First-principles data

CdI2-type titanium(IV) telluride, shear strain of +3% between the [1-100] and [11-20] directions by SCAN+rVV10 → density of states within about 0.2 eV of the Fermi level 0.432 states/eV per atom, mean Fermi velocity 4.107 10⁵ m/s, energy relative to the unstrained cell 1.736 meV/atom, shear stress 0.783 GPa
YZn₃Cu₂ (Cmmm) by PET-OMat-S (machine-learned potential) (remark: without LO-TO splitting) → highest zone-center phonon frequency 240 cm⁻¹
La₄O (Pm-3m), (110) biaxial strain, ε = -0.8% by HISS → lowest optical phonon at the zone centre (negative if imaginary) 73.87 cm⁻¹
AlVPd₂ (P4/mmm) by r²SCAN → volume 14.0 Å³ per atom
LiHg₂BSe₄ (I-4), (001) biaxial strain, ε = -3% by GGA-PBEsol (remark: without LO-TO splitting) → highest zone-center phonon frequency 592 cm⁻¹
Cd₂Mg₃S₂Te₃ (R3m) by PET-OMAD-S+D3(BJ) (machine-learned potential) → volume 28.4 Å³ per atom
Na₂PtSe₂ (Cmc2₁) by WC (remark: doubtful: it includes the strain energy of another functional's geometry) → formation energy -0.80 eV per atom
CaNiSi₃ (I4mm) by SevenNet-0 (machine-learned potential) → lowest optical phonon at the zone centre (negative if imaginary) 91.25 cm⁻¹
Sr₃Ag₂Mg₂P₄ (P-3m1), +2% biaxial (10-10) strain at constant perpendicular cell length by r²SCAN (remark: without LO-TO splitting) → highest zone-center phonon frequency 333 cm⁻¹
NbCuNi₆ (Cmmm), P = 2 GPa by r²SCAN+SOC → volume 11.3 Å³ per atom
LaNb₂Ru₃ (P4/mmm) by GGA-PBEsol → density of states within about 0.2 eV of the Fermi level 0.690 states/eV per atom, shear modulus (Hill average) 64.39 GPa, Young's modulus (Hill average) 171.3 GPa, elastic constant C11 297.1 GPa, elastic constant C12 102.7 GPa, elastic constant C13 102.7 GPa
Ga₂AlInN₂As₂ (Pm) by GGA-PBEsol → Vickers hardness (empirical estimate) 8.012 GPa, longitudinal speed of sound in a polycrystal 5.557 km/s, transverse speed of sound in a polycrystal 3.083 km/s, elastic Debye temperature 397.1 K
NaInTiF₆ (P312) by GGA-PBEsol → lowest optical phonon at the zone centre (negative if imaginary) 48.07 cm⁻¹, mean electronic relative permittivity 2.737, long-wavelength refractive index (mean over directions) 1.654
Hf₂MnVPt₄ (Cmmm), cell parameters taken from Mo₂MnVPt₄ by r²SCAN → mean distance to the nearest neighbour 2.718 Å, mean distance from the Hf site to its 12 nearest neighbours 2.755 Å
CuNiH3 (Pm-3m), on the lattice of LiNiH3 by GGA-PBEsol → net magnetic moment 0.00 μB per atom
ZrWSi (Fmmm) by LDA → density of states within about 0.2 eV of the Fermi level 0.697 states/eV per atom
Na₂CdSTe (P3m1), shear strain of +3.38% between the [1-100] and [0001] directions by MACE-MPA-0 (machine-learned potential) (remark: without LO-TO splitting) → highest zone-center phonon frequency 229 cm⁻¹
CaPd₂P₄ (I4/mmm) by HSE → formation energy -0.67 eV per atom
Au₅Ag (Cmmm), under uniaxial strain of -1% in the [010] direction by PET-OMAD-S (machine-learned potential) → lowest optical phonon at the zone centre (negative if imaginary) 71.09 cm⁻¹
BaSrSc₂Te₆ (Cm) by r²SCAN (remark: doubtful) → hole mass (harmonic mean over directions) 0.573 m_e
Hf2InC MAX phase (P63/mmc) by WC → density of states within about 0.2 eV of the Fermi level 0.247 states/eV per atom
Zr₆AlGa₂N₃ (C2/m) by AM05 (remark: doubtful: it includes the strain energy of another functional's geometry) → energy of mixing from Zr2GaN and Zr2AlN in the R-3m structure 3.451 meV/atom
RuPb (Pm-3m) by GGA-PBEsol (remark: without LO-TO splitting) → highest zone-center phonon frequency 142 cm⁻¹
ZnY₂O₄ (Fd-3m) by r²SCAN → hole mass (harmonic mean over directions) 1.122 m_e
RbK3Zn2As2H2 (Pm), -1.2% uniaxial strain along [001] by M06-SX → calculated band gap 2.34 eV
Rb2NaAgTiSe4 (C222), at 2 GPa by HSE → calculated smallest direct gap 2.238 eV
Be₂Si₂P₃Sb (C2) by HSE → density 3.283 g/cm³, mean distance to the nearest neighbour 2.223 Å, lattice constant a 11.71 Å, lattice constant b 5.272 Å, lattice constant c 5.281 Å, β of the conventional cell 116.3 °
tetragonal iron hemiboride by TM → formation energy -0.35 eV per atom [experiment: formation enthalpy -17 kcal/mol (298 K)]
aluminium monoxycarbide (P-4m2) by GGA-PBEsol → volume 11.1 Å³ per atom
BaLu₂S₄ (Fd-3m) by r²SCAN+D3(BJ)-ATM (remark: without LO-TO splitting) → highest zone-center phonon frequency 337 cm⁻¹
L21 ScCo₂Sn, P = 15 GPa by r²SCAN (remark: without LO-TO splitting) → highest zone-center phonon frequency 303 cm⁻¹
InGa4N3As2 (R3m) by GGA-PBEsol → lowest optical phonon at the zone centre (negative if imaginary) 37.98 cm⁻¹